gas-phase dissociative electron attachment e⁻ + SnCl3(NHtBu) → SnCl3⁻ + NHtBu; r2SCAN-D4//ωB97X-D3(BJ) (remark: not checked against measurements); thermochemical threshold at 0 K -1.39 eV
H⁻ formation from gaseous CdH2 by electron-induced ion-pair dissociation, leaving CdH⁺; B2GP-PLYP-D3(BJ)//ωB97X-D3(BJ) (remark: not checked against measurements); thermochemical threshold at 0 K 10.01 eV
the gas-phase dissociative electron attachment e⁻ + S(OH)(OEt) → S(OEt) + OH⁻; ωB97M-V//ωB97X-D3(BJ) (remark: not checked against measurements); thermochemical threshold at 0 K 1.44 eV
gas-phase ion-pair formation e⁻ + InH(OMe)2 → In(OMe)2⁺ + H⁻ + e⁻; r2SCAN-D4//ωB97X-D3(BJ) (remark: not checked against measurements); thermochemical threshold at 0 K 9.51 eV
the gas-phase dissociative electron attachment e⁻ + WF2(NH2) → WF2⁻ + NH2; ωB97M-V//ωB97X-D3(BJ) (remark: not checked against measurements; a ground state's spin is unsure); thermochemical threshold at 0 K 2.78 eV
the gas-phase dissociative electron attachment e⁻ + WCl5(NEtMe) → WCl4(NEtMe) + Cl⁻; B2GP-PLYP-D3(BJ)//ωB97X-D3(BJ) (remark: not checked against measurements); thermochemical threshold at 0 K -1.04 eV
dissociative (e,2e) reaction of gas-phase RhS leading to S⁺ and atomic Rh; ωB97M-V//ωB97X-D3(BJ) (remark: not checked against measurements; a ground state's spin is unsure; an atom's spin-orbit lowering may be too small); thermochemical threshold at 0 K 13.95 eV
gas-phase dissociative electron attachment e⁻ + GeHMe3 → GeMe3⁻ + H; PBE0-D3(BJ)//ωB97X-D3(BJ) (remark: not checked against measurements); thermochemical threshold at 0 K 2.39 eV
OH⁻ formation from RhF2(OH) by gas-phase DEA with loss of neutral RhF2; r2SCAN-D4//ωB97X-D3(BJ) (remark: not checked against measurements); thermochemical threshold at 0 K 0.88 eV
electron-attachment-induced dissociation of gaseous SnF4(py) into SnF3(py) and a free F⁻ ion, py: pyridine; B2GP-PLYP-D3(BJ)//ωB97X-D3(BJ) (remark: not checked against measurements); thermochemical threshold at 0 K 1.43 eV
reaction TaO2Cl(g) + e⁻ → TaO2⁺(g) + Cl(g) + 2e⁻; PBE0-D3(BJ)//ωB97X-D3(BJ) (remark: not checked against measurements); thermochemical threshold at 0 K 13.23 eV
gas-phase dissociative electron attachment e⁻ + AlH2(NMe2) → AlH2 + NMe2⁻; CCSD(T)//ωB97X-D3(BJ) (remark: not checked against measurements); thermochemical threshold at 0 K 3.62 eV
the gas-phase ion-pair formation e⁻ + GeMe2(OMe) → GeMe(OMe)⁺ + CH3⁻ + e⁻; B2GP-PLYP-D3(BJ)//ωB97X-D3(BJ) (remark: not checked against measurements); thermochemical threshold at 0 K 9.72 eV
Br⁻ formation from gaseous ZnClBr by electron-induced ion-pair dissociation, leaving ZnCl⁺; CCSD(T)//ωB97X-D3(BJ) (remark: not checked against measurements); thermochemical threshold at 0 K 9.54 eV
the gas-phase ion-pair formation e⁻ + In(EtCp)Me → InMe⁺ + EtCp⁻ + e⁻; PBE0-D3(BJ)//ωB97X-D3(BJ) (remark: not checked against measurements); thermochemical threshold at 0 K 6.81 eV
gas-phase dissociative electron attachment e⁻ + Ni(CO)2(NCMe) → Ni(CO)(NCMe)⁻ + CO, NCMe: acetonitrile; B2GP-PLYP-D3(BJ)//ωB97X-D3(BJ) (remark: not checked against measurements; the double hybrid and the other functionals disagree; spin-contaminated); thermochemical threshold at 0 K 3.32 eV
gas-phase dissociative ionization e⁻ + Zn(iBu) → Zn + iBu⁺ (rearranged) + 2 e⁻; PBE0-D3(BJ)//ωB97X-D3(BJ) (remark: not checked against measurements); thermochemical threshold at 0 K 7.00 eV
the gas-phase dissociative electron attachment e⁻ + AlH2Ph → AlH2 + Ph⁻; B2GP-PLYP-D3(BJ)//ωB97X-D3(BJ) (remark: not checked against measurements); thermochemical threshold at 0 K 2.95 eV
gas-phase DEA reaction NbOCl2 + e⁻ → NbCl2 + O⁻; PBE0-D3(BJ)//ωB97X-D3(BJ) (remark: not checked against measurements); thermochemical threshold at 0 K 5.75 eV
gas-phase dissociative ionization e⁻ + ReO(OMe) → Re(OMe) + O⁺ + 2 e⁻; ωB97M-V//ωB97X-D3(BJ) (remark: not checked against measurements); thermochemical threshold at 0 K 20.69 eV
gas-phase dissociative electron attachment e⁻ + Sn(NHMe)(NEtMe) → Sn(NEtMe)⁻ + NHMe; B2GP-PLYP-D3(BJ)//ωB97X-D3(BJ) (remark: not checked against measurements); thermochemical threshold at 0 K 2.31 eV
gas-phase dissociative ionization e⁻ + AlMe2Et → AlMeEt⁺ + CH3 + 2 e⁻; ωB97M-V//ωB97X-D3(BJ) (remark: not checked against measurements); thermochemical threshold at 0 K 9.57 eV
the gas-phase dissociative ionization e⁻ + ZnH(SiMe3) → ZnH + SiMe3⁺ + 2 e⁻; PBE0-D3(BJ)//ωB97X-D3(BJ) (remark: not checked against measurements); thermochemical threshold at 0 K 8.99 eV
gas-phase dissociative electron attachment e⁻ + InH2Et → InHEt⁻ + H; CCSD(T)//ωB97X-D3(BJ) (remark: not checked against measurements); thermochemical threshold at 0 K 1.66 eV